| crystal | space group | theory | remark | magnetic moment per atom [μ_B/atom] |
|---|---|---|---|---|
| InGa4 | Imma | DFT-r2SCAN | - | 0.0 |
| Hf6N | P-31m | DFT-r2SCAN | - | 0.0 |
| C5HfZr5 | Cm | DFT-r2SCAN | - | 0.0 |
| Cl4DyTl | C2/c | r2SCAN+rVV10 | 4f moments left out | 0.0 |
| orthorhombic perovskite BiInO3 | Pna21 | DFT-r2SCAN | - | 0.0 |
| VFe6Ge | P4/mmm | DFT-r2SCAN | - | 1.6 |
| AgPRbS3 | C2/m | DFT-r2SCAN | - | 0.0 |
| Hf3N2O3 | Cmcm | DFT-r2SCAN | - | 0.0 |